[r²SCAN] tetragonal Co1 Cu2 O2 S2 Sr2(105) (I4/mmm): ionization potential (IP) = 3.68 eV
[r²SCAN] rock-salt CaTe (Fm-3m), (100) surface: ionization potential (IP) = 4.85 eV
[r²SCAN] triclinic Li4 O7 P2(010) (P-1): ionization potential (IP) = 7.01 eV
[r²SCAN] RbLiS (P4/nmm), (001) surface: ionization potential (IP) = 2.44 eV
[r²SCAN] orthorhombic N3 Ta1 Zr1(100) (Pnma): ionization potential (IP) = 5.67 eV
[r2SCAN+rVV10] monoclinic As2 Cl1(20-1) (C2/m): ionization potential (IP) = 5.31 eV
[r²SCAN] Cs3HSe2O8 phase III(001): ionization potential (IP) = 5.69 eV
[r²SCAN] hexagonal B1 Ca3 O3 Sb1(11-28) (P63/mmc): ionization potential (IP) = 3.67 eV
[r2SCAN+rVV10] orthorhombic B4 Mg1(210) (Pnma): ionization potential (IP) = 4.36 eV
[r2SCAN+rVV10] behoite (Be(OH)2), (101) face: ionization potential (IP) = 6.74 eV
[r²SCAN] tetragonal As2 Ca2 O1 Sr2(001) (I4/mmm): ionization potential (IP) = 2.96 eV
[r²SCAN] K2HfSi3O9 (P63/m), (10-10) surface: ionization potential (IP) = 6.55 eV
[r2SCAN+rVV10] orthorhombic Na2 P2 Si1(010) (Ibam): ionization potential (IP) = 3.53 eV
[r²SCAN] scheelite-type BaMoO4(001): ionization potential (IP) = 7.14 eV
[r²SCAN] thortveitite (Sc2Si2O7), (110) face: ionization potential (IP) = 7.48 eV
[r2SCAN+rVV10] tetragonal Cs4 I5 In1(130) (P4): ionization potential (IP) = 5.10 eV
[r2SCAN+rVV10] AgCd2GaSe4 (I-42m), (102) surface: ionization potential (IP) = 5.79 eV
[r2SCAN+U] cubic O7 V2 Zr1(100) (Pa-3): ionization potential (IP) = 8.79 eV
[r2SCAN+U] Ba3NiO4 (R-3), (0001) surface: ionization potential (IP) = 3.42 eV
[r²SCAN] monoclinic N3 O9 Y1(100) (P21/c): ionization potential (IP) = 8.59 eV
[r²SCAN] rhombohedral Co1 Cr3 Mg2 S8(02-21) (R-3m): ionization potential (IP) = 5.68 eV
[r²SCAN] Na2Mg(CO3)2 (R-3), (0001) surface: ionization potential (IP) = 4.97 eV
[r²SCAN] YAlCO (P63mc), (10-10) surface: ionization potential (IP) = 3.80 eV
[r²SCAN] orthorhombic Ag1 Al1 Mg2 Se4(110) (Pmn21): ionization potential (IP) = 6.07 eV
[r2SCAN+rVV10] In2AlPS3 (Cm), (010) surface: ionization potential (IP) = 6.02 eV
[r2SCAN+rVV10] monoclinic As2 S2 Te1(201) (C2/m): ionization potential (IP) = 5.56 eV
[r²SCAN] Ca2NbO4 (Pbam), (101) surface: ionization potential (IP) = 2.19 eV
[r²SCAN] Ba2LaFe3O9 (P-3m1), (11-20) surface: ionization potential (IP) = 5.40 eV
[r2SCAN+rVV10] orthorhombic Ba1 Cd2 O3(100) (Pmmn): ionization potential (IP) = 4.55 eV
[r²SCAN] tetragonal Be1 Ge2 N4 Zn1(102) (I-42m): ionization potential (IP) = 6.05 eV
[r²SCAN] Li2MgH4 (Cmmm), (110) surface: ionization potential (IP) = 6.20 eV
[r2SCAN+rVV10] orthorhombic Ba1 Ca1 Sn1(101) (Pnma): ionization potential (IP) = 2.63 eV